DFT results

[r²SCAN] Zr3Ni in Pnma: plasma frequency = 1.43 eV, rms electron group velocity at EF = 1.56 ×10⁵ m/s, ρ0 × λ = 40.9 ×10⁻¹⁶ Ω m², min. plasma freq. = 1.20 eV, highest plasma frequency ωp in any direction = 1.67 eV, figure of merit ρλ along the optimal transport axis = 31.6 ×10⁻¹⁶ Ω m²
[r²SCAN] LaCu2GaP in I4mm: plasma frequency = 3.86 eV, rms electron group velocity at EF = 6.05 ×10⁵ m/s, ρ0 × λ = 20.8 ×10⁻¹⁶ Ω m², min. plasma freq. = 2.97 eV, highest plasma frequency ωp in any direction = 4.24 eV, figure of merit ρλ along the optimal transport axis = 18.3 ×10⁻¹⁶ Ω m²
[r²SCAN] SrAgRu2O8 in C2/m: plasma frequency = 0.79 eV, rms electron group velocity at EF = 0.92 ×10⁵ m/s, ρ0 × λ = 80.4 ×10⁻¹⁶ Ω m², min. plasma freq. = 0.54 eV, highest plasma frequency ωp in any direction = 1.08 eV, figure of merit ρλ along the optimal transport axis = 45.9 ×10⁻¹⁶ Ω m²
[r²SCAN] YMg3 in Pm-3m: plasma frequency = 3.44 eV, rms electron group velocity at EF = 3.30 ×10⁵ m/s, ρ0 × λ = 16.5 ×10⁻¹⁶ Ω m²
[r²SCAN] alpha-PdBi2: plasma frequency = 4.69 eV, rms electron group velocity at EF = 7.69 ×10⁵ m/s, ρ0 × λ = 18.0 ×10⁻¹⁶ Ω m², min. plasma freq. = 4.05 eV, highest plasma frequency ωp in any direction = 5.04 eV, figure of merit ρλ along the optimal transport axis = 15.7 ×10⁻¹⁶ Ω m²
[r²SCAN] Ni3Co3Te8 in R-3m: plasma frequency = 3.01 eV, rms electron group velocity at EF = 4.13 ×10⁵ m/s, ρ0 × λ = 24.6 ×10⁻¹⁶ Ω m², min. plasma freq. = 2.90 eV, highest plasma frequency ωp in any direction = 3.21 eV, figure of merit ρλ along the optimal transport axis = 21.7 ×10⁻¹⁶ Ω m²
[r2SCAN+rVV10] Y3Te2Se in C2/m: plasma frequency = 2.76 eV, rms electron group velocity at EF = 4.55 ×10⁵ m/s, ρ0 × λ = 32.2 ×10⁻¹⁶ Ω m², min. plasma freq. = 1.93 eV, highest plasma frequency ωp in any direction = 3.26 eV, figure of merit ρλ along the optimal transport axis = 24.2 ×10⁻¹⁶ Ω m²
[r²SCAN] Nb2W5 in R-3m: plasma frequency = 6.62 eV, rms electron group velocity at EF = 8.38 ×10⁵ m/s, ρ0 × λ = 9.84 ×10⁻¹⁶ Ω m², min. plasma freq. = 6.28 eV, highest plasma frequency ωp in any direction = 6.79 eV, figure of merit ρλ along the optimal transport axis = 9.60 ×10⁻¹⁶ Ω m²
[r²SCAN] Ca2MgAu3Ge4 in P-4m2: plasma frequency = 4.23 eV, rms electron group velocity at EF = 6.80 ×10⁵ m/s, ρ0 × λ = 19.6 ×10⁻¹⁶ Ω m², min. plasma freq. = 3.17 eV, highest plasma frequency ωp in any direction = 4.68 eV, figure of merit ρλ along the optimal transport axis = 16.6 ×10⁻¹⁶ Ω m²
[r²SCAN] ZrB in Pnma: plasma frequency = 4.40 eV, rms electron group velocity at EF = 4.14 ×10⁵ m/s, ρ0 × λ = 11.4 ×10⁻¹⁶ Ω m², min. plasma freq. = 3.41 eV, highest plasma frequency ωp in any direction = 5.67 eV, figure of merit ρλ along the optimal transport axis = 7.31 ×10⁻¹⁶ Ω m²
[r²SCAN] Hf2Zn2In in P4/mbm: plasma frequency = 3.27 eV, rms electron group velocity at EF = 4.01 ×10⁵ m/s, ρ0 × λ = 19.5 ×10⁻¹⁶ Ω m², min. plasma freq. = 2.99 eV, highest plasma frequency ωp in any direction = 3.78 eV, figure of merit ρλ along the optimal transport axis = 13.5 ×10⁻¹⁶ Ω m²
[r²SCAN] BaPtGe in Pnma: plasma frequency = 1.14 eV, rms electron group velocity at EF = 2.59 ×10⁵ m/s, ρ0 × λ = 106 ×10⁻¹⁶ Ω m², min. plasma freq. = 0.74 eV, highest plasma frequency ωp in any direction = 1.50 eV, figure of merit ρλ along the optimal transport axis = 67.8 ×10⁻¹⁶ Ω m²
[r²SCAN] MnFeNi4 in C2/m: plasma frequency = 5.46 eV, rms electron group velocity at EF = 4.91 ×10⁵ m/s, ρ0 × λ = 10.8 ×10⁻¹⁶ Ω m², min. plasma freq. = 5.30 eV, highest plasma frequency ωp in any direction = 5.65 eV, figure of merit ρλ along the optimal transport axis = 10.3 ×10⁻¹⁶ Ω m²
[r²SCAN] Sr2Pd4Sb3P in P-4m2: plasma frequency = 3.95 eV, rms electron group velocity at EF = 5.44 ×10⁵ m/s, ρ0 × λ = 19.5 ×10⁻¹⁶ Ω m², min. plasma freq. = 2.29 eV, highest plasma frequency ωp in any direction = 4.56 eV, figure of merit ρλ along the optimal transport axis = 14.9 ×10⁻¹⁶ Ω m²
[r²SCAN] Y2NbIr4Ga3 in P-4m2: plasma frequency = 2.95 eV, rms electron group velocity at EF = 3.19 ×10⁵ m/s, ρ0 × λ = 18.7 ×10⁻¹⁶ Ω m², min. plasma freq. = 2.51 eV, highest plasma frequency ωp in any direction = 3.15 eV, figure of merit ρλ along the optimal transport axis = 16.2 ×10⁻¹⁶ Ω m²
[r²SCAN] Nb5Rh6Pd in Immm: plasma frequency = 3.46 eV, rms electron group velocity at EF = 2.74 ×10⁵ m/s, ρ0 × λ = 13.4 ×10⁻¹⁶ Ω m², min. plasma freq. = 2.95 eV, highest plasma frequency ωp in any direction = 3.98 eV, figure of merit ρλ along the optimal transport axis = 10.4 ×10⁻¹⁶ Ω m²
[r²SCAN] Chevrel-phase PbMo6Se8: plasma frequency = 1.24 eV, rms electron group velocity at EF = 1.77 ×10⁵ m/s, ρ0 × λ = 60.9 ×10⁻¹⁶ Ω m², min. plasma freq. = 1.14 eV, highest plasma frequency ωp in any direction = 1.42 eV, figure of merit ρλ along the optimal transport axis = 48.8 ×10⁻¹⁶ Ω m²
[r²SCAN] Zr10Ge7 in P-31m: plasma frequency = 2.44 eV, rms electron group velocity at EF = 3.14 ×10⁵ m/s, ρ0 × λ = 27.8 ×10⁻¹⁶ Ω m², min. plasma freq. = 1.77 eV, highest plasma frequency ωp in any direction = 3.41 eV, figure of merit ρλ along the optimal transport axis = 15.6 ×10⁻¹⁶ Ω m²
[r²SCAN] Zr2Nb3W in R-3m: plasma frequency = 4.60 eV, rms electron group velocity at EF = 3.22 ×10⁵ m/s, ρ0 × λ = 8.20 ×10⁻¹⁶ Ω m², min. plasma freq. = 4.45 eV, highest plasma frequency ωp in any direction = 4.88 eV, figure of merit ρλ along the optimal transport axis = 7.70 ×10⁻¹⁶ Ω m²
[r²SCAN] AgZnGa2 in P4/mmm: plasma frequency = 9.85 eV, rms electron group velocity at EF = 14.3 ×10⁵ m/s, ρ0 × λ = 7.55 ×10⁻¹⁶ Ω m², min. plasma freq. = 9.43 eV, highest plasma frequency ωp in any direction = 10.06 eV, figure of merit ρλ along the optimal transport axis = 7.18 ×10⁻¹⁶ Ω m²
[r²SCAN] YPt3Si in I4mm: plasma frequency = 3.94 eV, rms electron group velocity at EF = 4.88 ×10⁵ m/s, ρ0 × λ = 17.0 ×10⁻¹⁶ Ω m², min. plasma freq. = 3.91 eV, highest plasma frequency ωp in any direction = 4.01 eV, figure of merit ρλ along the optimal transport axis = 16.5 ×10⁻¹⁶ Ω m²
[r²SCAN] TiMoAl2 in P4/mmm: plasma frequency = 4.76 eV, rms electron group velocity at EF = 4.82 ×10⁵ m/s, ρ0 × λ = 12.3 ×10⁻¹⁶ Ω m², min. plasma freq. = 4.30 eV, highest plasma frequency ωp in any direction = 5.56 eV, figure of merit ρλ along the optimal transport axis = 9.53 ×10⁻¹⁶ Ω m²
[r²SCAN] Sc4Ti2Si3N3 in C2/c: plasma frequency = 2.33 eV, rms electron group velocity at EF = 3.10 ×10⁵ m/s, ρ0 × λ = 30.1 ×10⁻¹⁶ Ω m², min. plasma freq. = 1.69 eV, highest plasma frequency ωp in any direction = 2.68 eV, figure of merit ρλ along the optimal transport axis = 24.3 ×10⁻¹⁶ Ω m²
[r²SCAN] V3PdAg in I4mm: plasma frequency = 2.98 eV, rms electron group velocity at EF = 2.48 ×10⁵ m/s, ρ0 × λ = 14.8 ×10⁻¹⁶ Ω m², min. plasma freq. = 2.10 eV, highest plasma frequency ωp in any direction = 3.33 eV, figure of merit ρλ along the optimal transport axis = 12.0 ×10⁻¹⁶ Ω m²